Calculated properties

With PBEsol ΔSCF on r²SCAN+rVV10 geometries, we obtain for a surface Al atom (bonded to 9 Al, and to B of the adsorbate; level with the adsorbate-free surface's top heavy atom; one of 2 alike) beside the adsorbed product of the step BH3 → BH2* + H* on bare Al(111) (coverage 0.91 per nm²) (remark: its lab check passed, but had no case like this; the product may have lower forms) an EB(Al 2p3/2) (EF = 0, calibrated to one experimental line) of 72.87 eV and an Al 2p3/2 chemical shift referenced to the substrate's own Al 2p3/2 line of 0.22 eV.
Calculations on a surface Al atom (bonded to 5 O, and to O of the adsorbate; 0.1 Å below the adsorbate-free surface's top heavy atom; one of 2 alike) beside intact adsorbed acetic acid on bare α-Al2O3(1-102) (coverage 0.82 per nm²) with r²SCAN ΔSCF on r²SCAN+rVV10 geometries (remark: its calibration, in a metal, may not carry over; at best metastable, as a reacted form is lower) yield an Al 2p3/2 binding energy (referenced to the vacuum level of the adsorbate-free surface, calibrated to one measured line) of 79.16 eV.